DFT results

compound; symmetry; theory; result
Cu2Ni2La3Ge2Si2; #71; r²SCAN; "states at the Fermi level per eV per atom of its element (La 5d) 0.63; states at the Fermi level per eV per atom of its element (La 4f) 0.078; states at the Fermi level per eV per atom of its element (Ni 3d) 0.63; states at the Fermi level per eV per atom of its element (Cu 3d) 0.11; states at the Fermi level per eV per atom of its element (Ge 4s) 0.014; states at the Fermi level per eV per atom of its element (Ge 4p) 0.44"
Ni14PtCu; Amm2; r²SCAN; "electrons per atom (filled shells, Ni 3d) 8.8; band centre from the Fermi level (filled shells, Ni 3d) -2.26 eV; electrons per atom (filled shells, Pt 5d) 9.0; band centre from the Fermi level (filled shells, Pt 5d) -4.28 eV; electrons per atom (filled shells, Cu 3d) 9.7; band centre from the Fermi level (filled shells, Cu 3d) -3.05 eV"
CdSb2S3Br2; #12; r2SCAN+rVV10; "calculated least direct gap 1.76 eV; calculated band gap with spin-orbit coupling 1.65 eV"
InZr2YN; #123; r²SCAN; "plasma frequency 3.49 eV; rms Fermi velocity 3.52 ×10⁵ m/s; resistivity times mean free path 15.5 ×10⁻¹⁶ Ω m²; lowest plasma frequency 3.34 eV; highest plasma frequency 3.77 eV; resistivity times mean free path along best axis 13.0 ×10⁻¹⁶ Ω m²"